Calculated properties

[r2SCAN] Y6Ge2TeS3 (space group C2/m): unscreened plasma energy of free electrons = 3.51 eV, least unscreened plasma energy over polarisations = 2.83 eV, lowest plasmon = 16.38 eV, sunlight absorbed by an opaque piece = 62 %, daylight through a 10 nm film = 47 %, width of hyperbolic range = 0.00 eV
[r2SCAN] LaAuSi2 (space group Cmcm): unscreened plasma energy of free electrons = 4.25 eV, least unscreened plasma energy over polarisations = 3.87 eV, lowest plasmon = 14.23 eV, sunlight absorbed by an opaque piece = 42 %, daylight through a 10 nm film = 21 %, width of hyperbolic range = 0.00 eV
[r²SCAN+rVV10] Y5RhTe4 (space group I4/mmm): unscreened plasma energy of free electrons = 3.19 eV, least unscreened plasma energy over polarisations = 0.91 eV, lowest plasmon = 15.12 eV, sunlight absorbed by an opaque piece = 60 %, daylight through a 10 nm film = 59 %, width of hyperbolic range = 0.29 eV
[r2SCAN] CaPtZn3 (space group Cmcm): unscreened plasma energy of free electrons = 4.99 eV, least unscreened plasma energy over polarisations = 4.36 eV, lowest plasmon = 10.72 eV, plasmonic quality −ε1/ε2 at 633 nm = 1.2, sunlight absorbed by an opaque piece = 25 %, daylight through a 10 nm film = 30 %
[r2SCAN] Rh2CuZn (space group Cm): unscreened plasma energy of free electrons = 4.16 eV, least unscreened plasma energy over polarisations = 3.65 eV, plasmonic quality −ε1/ε2 at 633 nm = 0.10, sunlight absorbed by an opaque piece = 34 %, daylight through a 10 nm film = 16 %, width of hyperbolic range = 0.00 eV
[r2SCAN] BaSrPd2P2 (space group P-3m1): unscreened plasma energy of free electrons = 4.58 eV, least unscreened plasma energy over polarisations = 0.81 eV, lowest plasmon = 3.25 eV, width of clear window above plasmon = 0.00 eV, plasmonic quality −ε1/ε2 at 633 nm = 0.00, sunlight absorbed by an opaque piece = 48 %
[r2SCAN] Ru4ZnSi3 (space group P4/mmm): unscreened plasma energy of free electrons = 6.27 eV, least unscreened plasma energy over polarisations = 6.13 eV, lowest plasmon = 1.67 eV, width of clear window above plasmon = 0.00 eV, sunlight absorbed by an opaque piece = 44 %, daylight through a 10 nm film = 41 %
[r2SCAN] HfAl2Si (space group Cmcm): unscreened plasma energy of free electrons = 4.44 eV, least unscreened plasma energy over polarisations = 3.40 eV, lowest plasmon = 17.40 eV, plasmonic quality −ε1/ε2 at 633 nm = 0.00, sunlight absorbed by an opaque piece = 38 %, daylight through a 10 nm film = 12 %
[r2SCAN] La2MgRh4Ge3 (space group P-4m2): unscreened plasma energy of free electrons = 3.65 eV, least unscreened plasma energy over polarisations = 3.19 eV, lowest plasmon = 14.47 eV, sunlight absorbed by an opaque piece = 44 %, daylight through a 10 nm film = 24 %, width of hyperbolic range = 0.00 eV
[r2SCAN] Y4ZnS3 (space group I4/mmm): unscreened plasma energy of free electrons = 2.53 eV, least unscreened plasma energy over polarisations = 2.42 eV, lowest plasmon = 12.62 eV, plasmonic quality −ε1/ε2 at 633 nm = 0.10, sunlight absorbed by an opaque piece = 53 %, daylight through a 10 nm film = 45 %
[r2SCAN] ordered W0.25Mo0.75Cr (space group Pmmm): unscreened plasma energy of free electrons = 6.32 eV, lowest plasmon = 11.25 eV, sunlight absorbed by an opaque piece = 37 %, daylight through a 10 nm film = 11 %, width of hyperbolic range = 0.00 eV, mean interband ε2 from 800 to 2500 nm = 32
[r2SCAN] BaSr2Cd4 (space group Immm): unscreened plasma energy of free electrons = 3.42 eV, least unscreened plasma energy over polarisations = 3.08 eV, lowest plasmon = 8.08 eV, plasmonic quality −ε1/ε2 at 633 nm = 1.2, sunlight absorbed by an opaque piece = 33 %, daylight through a 10 nm film = 48 %
[r2SCAN] RhIrGa4 (space group I4_1/amd): unscreened plasma energy of free electrons = 7.12 eV, lowest plasmon = 15.62 eV, plasmonic quality −ε1/ε2 at 633 nm = 1.0, sunlight absorbed by an opaque piece = 28 %, daylight through a 10 nm film = 37 %, width of hyperbolic range = 0.00 eV
[r2SCAN] Pt6ZnAl (space group P4/mmm): unscreened plasma energy of free electrons = 5.87 eV, least unscreened plasma energy over polarisations = 5.72 eV, sunlight absorbed by an opaque piece = 37 %, daylight through a 10 nm film = 12 %, width of hyperbolic range = 0.00 eV, mean interband ε2 from 800 to 2500 nm = 26
[r2SCAN] NbPt8Al2 (space group C2/m): unscreened plasma energy of free electrons = 2.99 eV, least unscreened plasma energy over polarisations = 2.46 eV, sunlight absorbed by an opaque piece = 40 %, daylight through a 10 nm film = 13 %, width of hyperbolic range = 0.00 eV, mean interband ε2 from 800 to 2500 nm = 42
[r2SCAN] MgNi3Sn3 (space group R-3): unscreened plasma energy of free electrons = 4.45 eV, least unscreened plasma energy over polarisations = 4.35 eV, lowest plasmon = 14.23 eV, sunlight absorbed by an opaque piece = 46 %, daylight through a 10 nm film = 22 %, width of hyperbolic range = 0.00 eV
[r2SCAN] Y2ScAuC (space group P4/mmm): unscreened plasma energy of free electrons = 3.06 eV, least unscreened plasma energy over polarisations = 2.73 eV, lowest plasmon = 12.63 eV, sunlight absorbed by an opaque piece = 53 %, daylight through a 10 nm film = 37 %, width of hyperbolic range = 0.00 eV
[r2SCAN] Y2PtGe (space group P2_1/m): unscreened plasma energy of free electrons = 2.14 eV, least unscreened plasma energy over polarisations = 0.99 eV, lowest plasmon = 14.39 eV, sunlight absorbed by an opaque piece = 48 %, daylight through a 10 nm film = 27 %, width of hyperbolic range = 0.00 eV
[r2SCAN] Mg4NiAg3 (space group P4/mmm): unscreened plasma energy of free electrons = 7.31 eV, least unscreened plasma energy over polarisations = 6.69 eV, lowest plasmon = 8.95 eV, plasmonic quality −ε1/ε2 at 633 nm = 0.61, sunlight absorbed by an opaque piece = 22 %, daylight through a 10 nm film = 22 %
[r2SCAN] BaMgCu2Si2 (space group P-3m1): unscreened plasma energy of free electrons = 4.58 eV, least unscreened plasma energy over polarisations = 3.71 eV, lowest plasmon = 12.38 eV, sunlight absorbed by an opaque piece = 50 %, daylight through a 10 nm film = 39 %, width of hyperbolic range = 0.00 eV
[r2SCAN] MgZrMn4 (space group F-43m): unscreened plasma energy of free electrons = 1.94 eV, lowest plasmon = 14.75 eV, plasmonic quality −ε1/ε2 at 633 nm = 0.31, sunlight absorbed by an opaque piece = 39 %, daylight through a 10 nm film = 24 %, mean interband ε2 from 800 to 2500 nm = 48
[r2SCAN] La2Ni3IrSb4 (space group P-4m2): unscreened plasma energy of free electrons = 3.40 eV, least unscreened plasma energy over polarisations = 2.89 eV, lowest plasmon = 15.04 eV, sunlight absorbed by an opaque piece = 46 %, daylight through a 10 nm film = 30 %, width of hyperbolic range = 0.00 eV
[r2SCAN] Y5SiS4 (space group I4/m): unscreened plasma energy of free electrons = 4.96 eV, least unscreened plasma energy over polarisations = 4.74 eV, lowest plasmon = 1.77 eV, width of clear window above plasmon = 0.00 eV, sunlight absorbed by an opaque piece = 47 %, daylight through a 10 nm film = 62 %
[r²SCAN+rVV10] La4SI5 (space group C2/m): unscreened plasma energy of free electrons = 1.56 eV, least unscreened plasma energy over polarisations = 0.41 eV, lowest plasmon = 14.33 eV, sunlight absorbed by an opaque piece = 64 %, daylight through a 10 nm film = 68 %, width of hyperbolic range = 0.03 eV